Calculated properties

orthorhombic Hf2TiRh3Ni2B (Amm2)
functional: vdW-DF2
formation energy from the elements: -0.68 eV atom⁻¹

CaMn2P2 (P21/m)
functional: r2SCAN
remark: doubtful
formation energy from the elements: -0.79 eV atom⁻¹